Calculated properties

| Compound | Symmetry | Case | Method | Result |
|---|---|---|---|---|
| Pd2YSi2 | - | (100)-oriented film, roughly 8 Å in thickness, outermost Pd sites occupied by Au | HSEsol | theoretical energy band gap 0.00 eV |
| (010)-oriented lithium aluminum diselenide surface | Pna2_1 | 8.3 Å slab | HSE06 hybrid DFT | surface energy γ 0.46 J m-2 |
| (10-10)-oriented SnCuCa surface | P-62m | 6.4 Å slab | DFT (PBEsol) | density of electronic states g(E) within roughly 0.2 eV on either side of the Fermi level 0.667 states/eV per atom |
| Ga2IrZr | Cmcm | - | DFT-LDA | density of electronic states g(E) within roughly 0.4 eV on either side of the Fermi level 0.480 states/eV per atom |